Computed values

PBEsol predicts that Y2PtAg (P4/mmm) has a Fermi-surface average of v_F of 5.771 10⁵ m/s, a shear modulus (VRH average) of 31.30 GPa, an E_VRH of 84.56 GPa, an elastic stiffness constant C11 of 131.8 GPa, an elastic stiffness constant C12 of 80.38 GPa and an elastic stiffness constant C13 of 77.39 GPa.

PBE0 predicts that ordered Zn0.4Cd0.6S0.2Te0.8 (P1) has a theoretical band gap of 2.3 eV.

HSE06 gives a neutral sulfur vacancy (V_S) (next to 3 Mg and 3 Pb) in MgPb2S2Se (P3m1) (supercell size: 24 atoms) a theoretical maximum bandgap in the neighbourhood of the Fermi energy of 0.613 eV and a theoretical occupied-unoccupied gap of 0.613 eV.

PBEsol gives LaZr2Sn (Cmcm) an atomic volume of 27 Å³/atom.

r2SCAN predicts that a lanthanum substitutional on yttrium (La_Y) in YScIn2N4 (P2_1/m) (1 out of 4) has a lattice parameter along the a axis of 5.724 angstrom, a lattice constant b of 3.344 angstrom, a c lattice constant of 11.06 angstrom, an average of the 6 shortest interatomic distances from the doping site of 2.475 angstrom and an atomic volume change ΔΩ/Ω_0 of 1.809 %.

HSE06 predicts that MgLaNi2Ga2 (P-3m1) has a theoretical band gap of 0.0 eV.

r2SCAN+rVV10 gives a neutral Li-on-Br antisite in Li2PdBr6 (P-31m) (27-atom cell, from the pure elements) an E_form of -1.3 eV.

r2SCAN gives a neutral Al-on-I antisite (next to 1 I and 4 La) in La3Al2I2 (P-1) (28-atom cell, from the pure elements) an E_form of 4.1 eV.

PBEsol predicts that a ScNbC2(11-20) slab (P6_3/mmc) (thickness t = 8.0 Å) has a γ_surf of 2.9 J/m^2.

HSE06 predicts that an AuAgSn2(010) slab (P2_1/m) (thickness t = 6.5 Å) (remark: doubtful: the k-mesh, or the interpolation on it, may be too coarse) has a work function Φ of 4.3 eV.

HISS+SOC gives the (100) surface of PdCu3 (I4/mmm) (3.7 Å film) (remark: doubtful: the k-mesh, or the interpolation on it, may be too coarse) a work function Φ of 4.7 eV.

r2SCAN+rVV10 predicts that Mg2Sn3ZnO6 (Pm) has a theoretical maximum bandgap in the neighbourhood of the Fermi energy of 1.288 eV and a theoretical occupied-unoccupied gap of 1.288 eV.

PBEsol gives H substituting for O in Gd2O3 (Ia-3) (1 in 24) a lattice parameter along the a axis of 10.73 angstrom, an average of the 4 shortest interatomic distances from the doping site of 2.392 angstrom and an atomic volume change ΔΩ/Ω_0 of 0.318 %.

HSE06 predicts that the (100) surface of Pt4Zn3Ga (I4/mmm) (4.0 Å film) (remark: doubtful) has a density of states within about 0.2 eV of the Fermi energy of 0.348 states/eV per atom.

r2SCAN+D3(BJ) predicts that a BaAuO2(11-20) slab (P6_3/mmc) (thickness t = 8.4 Å) (remark: doubtful: a missing or small moment may come from starting with too little spin, or none) has a theoretical band gap of 0.0 eV.

SG4 gives a lithium substitutional on germanium (Li_Ge) (3-fold site) in a sheet of ordered GeSe0.5Te0.5 (5.56% Li-doped) (remark: doubtful) a work function Φ of 4.2 eV.

HSE06 gives a monoclinic GeO2(001) slab (P2_1/c) (thickness t = 7.0 Å) a γ_surf of 1.2 J/m^2.

HISS gives an Y3PdIn2Al3(10-10) slab (P-62m) (thickness t = 12.3 Å) a work function Φ of 3.6 eV.

r2SCAN gives Ti2Ru4Ni2AlSi3 (I4mm) (remark: doubtful: the cell and its end members may not have kept one structure) a mixing energy relative to TiRu2NiAl2 and TiRu2NiSi2 in the P4mm structure of -25.55 meV/atom.

LDA predicts that Sc2Zn3Si (Fmmm) has a density of states within about 0.4 eV of the Fermi energy of 0.544 states/eV per atom.

r2SCAN+rVV10 predicts that a TiTaO4(001) slab (P2_1/c) (thickness t = 10.1 Å) (remark: doubtful: it includes the strain energy of another functional's geometry) has a γ_surf of 1.6 J/m^2.

PBEsol gives a CsBeBr3(010) slab (Cmc2_1) (thickness t = 7.1 Å) a VBM depth below vacuum of 6.3 eV.

BLYP gives a tungsten substitutional on indium (W_In) in CuAu-ordered CuInS2 (P-4m2) (1 out of 8) a net spin magnetic moment per cell of 1 Bohr magnetons and a largest local spin magnetic moment μ_spin of 0.663 Bohr magnetons.

BEEF-vdW predicts that MgV6P4 (P-6m2) has a density of states within about 0.4 eV of the Fermi energy of 0.858 states/eV per atom.